Simulation summary

With PBEsol ΔSCF on r²SCAN+rVV10 geometries, we obtain for a surface Al atom (bonded to 6 Al, and to Cl of the adsorbate; 0.3 Å above the adsorbate-free surface's top heavy atom) beside the adsorbed product of the step BCl3 → BCl2* + Cl* on bare Al(111) (coverage 0.91 per nm²) (remark: its lab check passed, but had no case like this; the product may have lower forms) a core-level Al 2p3/2 binding energy (from the Fermi level, calibrated to one measured line) of 73.04 eV and a core-level Al 2p3/2 binding-energy shift (relative to the substrate's own line) of 0.40 eV.
Calculations on a surface Al atom (bonded to 3 N, and to O of the adsorbate; level with the adsorbate-free surface's top heavy atom; Al-N 1.78 to 1.90 Å, Al-adsorbate O 1.87 Å; one of 2 alike) beside reacted dicobalt hexacarbonyl tert-butylacetylene (rearranged) on clean AlN(10-10) slab (coverage 0.59 × 10¹⁴ cm⁻²) with r²SCAN ΔSCF on r²SCAN+rVV10 geometries (remark: its lab check passed, but had no case like this; its calibration, in a metal, may not carry over; other products may be lower) yield a core-level Al 2p3/2 binding energy (from the vacuum level of the adsorbate-free surface, calibrated to one measured line) of 77.81 eV.
Calculations on a surface Al atom (bonded to 3 O, and to F of the adsorbate; 0.3 Å above the adsorbate-free surface's top heavy atom; Al-O 1.71 to 1.74 Å, Al-adsorbate F 1.78 Å) beside intact adsorbed SF4 on bare, unpassivated (0001) surface of the α polymorph of Al2O3 (coverage 0.73 × 10¹⁴ cm⁻²) with HSE06 ΔSCF on r²SCAN+rVV10 geometries (remark: its lab check passed, but had no case like this; partly dissociated, with a bond stretched by over 18%; its calibration, in a metal, may not carry over; at best metastable, as a reacted form is lower) yield a core-level Al 2p3/2 binding energy (from the vacuum level of the adsorbate-free surface, calibrated to one measured line) of 78.59 eV.
With PBEsol ΔSCF on r²SCAN+rVV10 geometries, we obtain for an Al atom (bonded to 3 C, and to O of the surface) of intact adsorbed AlMe3 on β-Si3N4 (0001) with surface densities of 6.0 nm⁻² for OH and 6.0 nm⁻² for NH (coverage 0.67 × 10¹⁴ cm⁻²) (remark: its lab check passed, but had no case like this; the surface is metastable, as it has a lower form; its calibration, in a metal, may not carry over) a core-level Al 2p3/2 binding energy (from the vacuum level of the adsorbate-free surface, calibrated to one measured line) of 77.80 eV.